Task: estimate the DFT-r2SCAN result for a Bi substitutional on S (site 1 of 3) in CdCu2SiS4 (space group Pmn21) (on 1 of 16 sublattice sites).
Answer: lattice constant a 7.636 Å, lattice constant b 6.572 Å, lattice constant c 6.294 Å, mean distance from the doped site to its 4 nearest neighbours 2.665 Å and change in volume per atom 3.289 %

Task: estimate the DFT-PBEsol result for a Be substitutional on Pb in scrutinyite (PbO2) (on 1 of 8 sublattice sites).
Answer: lattice constant a 4.944 Å, lattice constant b 6.014 Å, lattice constant c 5.344 Å, mean distance from the doped site to its 6 nearest neighbours 2.112 Å and change in volume per atom -3.794 %